When the (101) face of YZn₁₂ [I4/mmm] (outermost layer half a plane of Zn, subsurface Zn and 4 Zn) is calculated with DFT (r2SCAN), the work function φ is 4.37 eV. We ran DFT (r2SCAN) on the (101̄1) face of InSe₂Ta [P6̄m2] (outermost layer half a plane of Se, subsurface Se and Ta) and found that its work function φ is 5.05 eV. When the (100) face of L12 FePt₃ (outermost layer 2 Pt, subsurface FePt) is calculated with DFT (r2SCAN), the work function φ is 5.29 eV. When the (100) face of In₅Sr₄Y [P4/mmm] (outermost layer In (out of 5 In), subsurface Sr₄Y) is calculated with DFT (r2SCAN), the work function φ is 3.31 eV. When the (101) face of GaMnNi₂ [I4/mmm] (outermost layer Ni, subsurface Ga) is calculated with DFT (r2SCAN), the work function φ is 4.30 eV. When the (20-1) surface of Fe3Si4 [C2/m] (ending in Si over Si and Fe) is calculated with DFT (r2SCAN), the work function φ is 4.82 eV. When the (101̄0) face of B₂CaRh₃ [P6/mmm] (outermost layer half a plane of CaRh, subsurface B) is calculated with DFT (r2SCAN), the work function φ is 2.86 eV. When the (110) surface of L12 ZrIr3 [Pm-3m] (ending in ZrIr over 2 Ir) is calculated with DFT (r2SCAN), the work function φ is 3.83 eV. We ran DFT (r2SCAN) on the (001) surface of PrRu2P2 [I4/mmm] (ending in Pr over P) and found that its work function φ is 2.84 eV. We ran DFT (r2SCAN) on the (001) face of HfNiZn₅ [P4/mmm] (outermost layer half a plane of Ni, subsurface 2 Zn) and found that its work function φ is 3.97 eV. When the (10-14) surface of 3R-CaGe2 [R-3m] (ending in Ge over Ca) is calculated with DFT (r2SCAN), the work function φ is 3.35 eV. When the (010) face of CuLa₂Pt [Pmc2₁] (outermost layer LaPt, subsurface LaPt) is calculated with DFT (r2SCAN), the work function φ is 2.74 eV. When the (100) face of Ga₂NiRu [P4/mmm] (outermost layer RuGa, subsurface NiGa) is calculated with DFT (r2SCAN), the work function φ is 4.77 eV. When the (211) surface of Sr3Ru4Ga4 [I-43m] (ending in Ga over 2 Ga) is calculated with DFT (r2SCAN), the work function φ is 3.59 eV. We ran DFT (r2SCAN) on the (110) face of AuBa₈IrPt₂ [Cmmm] (outermost layer 2 Ba, subsurface IrAu) and found that its work function φ is 2.11 eV. When the (010) face of Ba₃O [Cmme] (outermost layer Ba, subsurface Ba and O) is calculated with r2SCAN+rVV10, the work function φ is 2.84 eV. We ran DFT (r2SCAN) on the (110) face of Bi₃O₇Pd [C222₁] (outermost layer 2 O, subsurface O) and found that its work function φ is 4.73 eV. When the (101̄0) face of Al₅Ba₅Sn [P6̄m2] (outermost layer half a plane of Ba, subsurface 2 Al) is calculated with DFT (r2SCAN), the work function φ is 2.14 eV. When the (0001) face of Al₃N₂Sc₉ [P3̄m1] (outermost layer Sc₃Al, subsurface N, Sc₃Al and N) is calculated with DFT (r2SCAN), the work function φ is 3.84 eV. When the (101̄0) face of AgBiCa [P6₃mc] (outermost layer AgBi, subsurface 2 Ca) is calculated with r2SCAN+rVV10, the work function φ is 4.13 eV. We ran DFT (r2SCAN) on the (113) face of Si₄Ta₃Ti₃ [Amm2] (outermost layer Ti, subsurface 2 Si) and found that its work function φ is 4.34 eV. When the (112) face of Al₇AuSr₂ [P4mm] (outermost layer AuAl, subsurface Sr₂Al₄) is calculated with DFT (r2SCAN), the work function φ is 3.76 eV. When the (0001) face of B₃Ru₂ [P6₃/mmc] (outermost layer B, subsurface Ru, B and B) is calculated with DFT (r2SCAN), the work function φ is 4.02 eV. We ran DFT (r2SCAN) on the (100) face of C15 GdMg₂ (outermost layer half a plane of Mg, subsurface Gd) and found that its work function φ is 3.39 eV. We ran DFT (r2SCAN) on the (101̄1) face of Co₂S₆Ta₉ [P6̄2m] (outermost layer Co, subsurface TaS) and found that its work function φ is 4.00 eV. When the (011) face of GaNi₂Tm₆ [Immm] (outermost layer Tm, subsurface Ni and 2 Tm) is calculated with DFT (r2SCAN), the work function φ is 3.09 eV. When the (0001) face of Fe₃GeZr₂ [P6₃/mmc] (outermost layer half a plane of Ge, subsurface Zr) is calculated with DFT (r2SCAN), the work function φ is 3.64 eV. We ran r2SCAN+rVV10 on the (001) surface of Sc4SbTe3 [I4/mmm] (ending in Sc over 2 Te) and found that its work function φ is 3.35 eV. When the (112) face of Sn₂YZn [P4/nmm] (outermost layer Sn, subsurface Y₂Zn₂Sn₂) is calculated with DFT (r2SCAN), the work function φ is 4.03 eV. We ran r2SCAN+rVV10 on the (211) face of Pa₃Sb₄ [I4̄3d] (outermost layer Sb, subsurface Sb and Pa) and found that its work function φ is 4.71 eV. We ran DFT (r2SCAN) on the (101) face of AsPd₅Y [P4/mmm] (outermost layer Pd, subsurface Pd and YAs) and found that its work function φ is 4.16 eV. We ran DFT (r2SCAN) on the (111) surface of YRuGa3 [Pm-3m] (ending in 3 Y over 3 Ga) and found that its work function φ is 2.71 eV.